Computed values

r²SCAN predicts that the (31-1) facet of AuAl in C2/m, No. 12 has an E_surf of 0.90 J/m².
r²SCAN gives the (116) facet of ZrFe₂Si₂ in I4/mmm, No. 139 an E_surf of 1.98 J/m².
r²SCAN predicts that the (10-11) facet of Ru₃Ir in P6₃/mmc, No. 194 has an E_surf of 3.26 J/m².
r²SCAN gives the (110) facet of LiFeO₂ in Pnma, No. 62 an E_surf of 1.09 J/m².
r²SCAN predicts that the (0001) facet of Ca₂BiTaO₆ in R3, No. 146 (remark: may be polar) has an E_surf of 1.00 J/m².
r²SCAN predicts that the (100) facet of spinel CoCr₂O₄ in Fd-3m, No. 227 (remark: may be polar) has an E_surf of 1.80 J/m².
r²SCAN gives the (01-15) facet of BiZnO₃ in R3, No. 146 an E_surf of 0.48 J/m².
r2SCAN+rVV10 predicts that the (110) surface of Cu4Ga3AlTe8 in P-4 has an E_surf of 0.58 J/m².
r2SCAN+rVV10 gives the (01-12) facet of Na₄In₂Te₃ in R-3m, No. 166 an E_surf of 0.27 J/m².
r²SCAN predicts that the (0001) facet of GaS in R3m, No. 160 has an E_surf of 0.03 J/m².
r²SCAN gives the (0001) facet of Ta₂CS in P-3m1, No. 164 an E_surf of 0.04 J/m².
r²SCAN gives the (100) surface of Sc3Zr4Ir4Cu3Sn3Sb4 in C2 (remark: may be polar) an E_surf of 1.66 J/m².
r²SCAN gives the (210) surface of Ag8GeS6 in Pna21 (remark: perhaps lowered by a distortion) an E_surf of 0.39 J/m².
r²SCAN gives the (101) facet of Sr₁₁P₆O₂ in P-4m2, No. 115 (remark: may be polar) an E_surf of 0.67 J/m².
r²SCAN predicts that the (0001) facet of KTaN₂ in R-3m, No. 166 has an E_surf of 0.81 J/m².
r²SCAN gives the (001) facet of Li₄Hg₂Al₂SiS₉ in C2, No. 5 an E_surf of 0.43 J/m².